Computed values

Calculations on SiHF adsorbed on the Si-terminated (112) surface of tetragonal MoSi2 with optB88-vdW//rev-vdW-DF2 (remark: the same calculation in rev-vdW-DF2 missed its lab check) yield a formation energy (against HF(g), SiH4(g) and H2(g)) of -1.68 eV.

With B2GP-PLYP-D3(BJ)//ωB97X-D3(BJ), we obtain for the F-loss channel forming POF⁻ in DEA to gaseous POF2 (remark: not checked against measurements) a thermochemical threshold energy at 0 K of 2.45 eV.

Calculations on a C atom (in C4H10AlO; bonded to 3 H and Al) of the adsorbed product of the step O-H* + AlMe2(OiPr) → O-AlMe(OiPr)* + CH4 on α-cristobalite SiO2(101) slab with single (Q3) silanols at a coverage of 4.9 nm⁻² (coverage = 0.61/nm2) with PBEsol ΔSCF on r²SCAN+rVV10 geometries (remark: not checked against measurements; the product may have lower forms) yield a core-level C 1s binding-energy shift (relative to C bonded to 3 H and Al in gaseous AlMe2(OiPr)) of -0.50 eV.

Calculations on gaseous PBr3 with PBE0-D3(BJ) yield a P-Br distance (centre to ligand) of 2.221 Å, an intrinsic atomic orbital charge on the central P of 0.50 e and a Bader charge on the central P of 1.01 e.

Calculations on HfI4 adsorbed on a full inhibitor layer of butanethiol (bound by BuSH + OH* → C4H9S* + H2O; 3.3 per nm²) on amorphous HfO2 with 6.7 OH per nm² (1.19 nm² cell) with transition-state theory on optB88-vdW//r²SCAN+rVV10 (remark: not checked against measurements; one patch of a glass that a learned potential made; with estimated vibrations) yield a Arrhenius activation energy of molecular desorption (250 °C) of 1.26 eV, a log10 of the rate constant of molecular desorption in s⁻¹ (150 °C) of 3.8, a log10 of the rate constant of molecular desorption in s⁻¹ (250 °C) of 6.7 and a log10 of the rate constant of molecular desorption in s⁻¹ (350 °C) of 8.7.

With ωB97M-V//ωB97X-D3(BJ), we obtain for the gas-phase ion-pair formation e⁻ + AuMe2 → AuMe⁺ + CH3⁻ + e⁻ (remark: not checked against measurements) a thermochemical threshold energy at 0 K of 10.23 eV.

Calculations on a Zn atom (bonded to 4 O at 1.91 to 2.17 Å) in InGaZnO4 with an amorphous structure (defect-free quenched configuration #4) with HSE06 on r²SCAN geometries (remark: such values missed their lab check; a learned potential made the glass; the sign means little, as η is near 1) yield a quadrupole coupling C_Q of ⁶⁷Zn of -19.8 MHz.

Calculations on a vacancy of O next to interstitial H in bixbyite In2O3 (Ia-3) (net spin 1 μB at charge +2 and 0 μB at charge +1, in a metastable form at charge +2) with HSE06 (remark: one charge is never the lowest (negative U); the pair isn't bound at some charges; from an extrapolated curve; such values missed their lab check) yield a relaxation energy (charge +2, from the geometry of charge +1) of 2.58 eV and a relaxation energy (charge +1, from the geometry of charge +2) of 1.45 eV.

Calculations on antipolar o-ZrO2 (Pbca) with 6.25% of cation sites occupied by Lu and 6.25% by Nb (stress-free, Zr28Lu2Nb2O64 SQS supercell, one configuration) with LDA (remark: not checked against measurements) yield a shortest edge of the pseudocubic cell of 4.985 Å, a middle edge of the pseudocubic cell of 5.032 Å and a longest edge of the pseudocubic cell of 5.208 Å.

With ωB97M-V//ωB97X-D3(BJ), we obtain for the gas-phase dissociative ionization e⁻ + InMe2(acac) → InMe2⁺ + acac + 2 e⁻ (acac: acetylacetonato) (remark: not checked against measurements) a thermochemical threshold energy at 0 K of 9.93 eV.

Calculations on a 0°-aligned H-MoTe2 bilayer undergoing interlayer slip from AbA BcB to AbA CaC (P = 1 GPa along the layer normal, ABC notation starting at the bottom, uppercase for anion sites) with rev-vdW-DF2 (remark: the same calculation in r2SCAN+rVV10 missed its lab check; sensitive to the choice of valence shells) yield a width of a shear domain wall (Frenkel-Kontorova model) of 2.72 nm.

Calculations on a (111)-stacked superlattice of perovskite-structured SrTiO3 and LaAlO3 (2 cation planes alternating with 2, at zero stress, P1 space group, pseudo-cubic axes ordered a ≤ b ≤ c) with PBEsol (remark: not checked against measurements; functionals give different space groups) yield a lattice constant a of 3.835 Å, a lattice constant b of 3.836 Å, a lattice constant c of 3.836 Å, a volume per formula unit of 56.43 Å³, a mean bond angle at the anions that join octahedra of 168.4 degrees and a largest deviation of a cell angle from 90° of 0.1 degrees.

With r²SCAN+rVV10, we obtain for HfCl4 adsorbed on a full inhibitor layer of butylphosphonic acid (bound by BuPO3H2 + OH* → PC4H10O3* + H2O; 3.4 per nm²), less one molecule per cell, on amorphous TiO2 with 4.1 OH per nm² (1.46 nm² cell) (remark: a better pose may have been missed; one patch of a glass that a learned potential made; the reference layer relaxed to a lower form) a shortest distance from the molecule's Cl to an inhibitor's H of 2.14 Å, a shortest distance from the molecule's Hf to an inhibitor's O of 2.10 Å, a height of the precursor's Hf above the undisturbed layer's top heavy atom of 1.6 Å and a net Bader charge of the adsorbed molecule of -0.06 e.

With r2SCAN, we obtain for Nb on Si's site in β-Si3N4 (P63/m) (net spin 1 μB at charge -2 and 0 μB at charge -3) (remark: one charge is never the lowest (negative U); one charge would lose its carrier to a band) a mass-weighted displacement ΔQ between the charge states (-2/-3) of 5.73 amu^½ Å and a largest displacement of an atom between the charge states (-2/-3) of 0.76 Å.

With r²SCAN+rVV10, we obtain for the polar Pca2₁ phase of Hf0.5Zr0.5O2 with 12.5 cat.% Fe and compensating vacancies on 3.12% of O sites (unstressed, a single quasi-random Hf14Zr14Fe4O62 supercell, uniform P reversal in which polar and spacer layers trade places) (remark: not checked against measurements; an electronic state is unsure) a switching barrier of 70.7 meV per formula unit, an energy of the reversed state relative to the start, with the dopants left in place of 44.6 meV per formula unit and a spontaneous polarization (half the charge switched along c) of 44.5 μC/cm².

Calculations on the reaction HF(g) → HF(surface, split or whole) on restructured pre-fluorinated wurtzite ZnO(10-10) carrying F, following adsorption of 6.0 HF nm⁻² (in-plane supercell area: 1.34 nm2) with r²SCAN+rVV10 (remark: not checked against measurements; a rebuilt layer, which a real surface needn't reach) yield a mean reaction energy (from zero up to this coverage) of -1.46 eV and a mean reaction energy (from 4.5 per nm² up to this coverage) of -1.89 eV.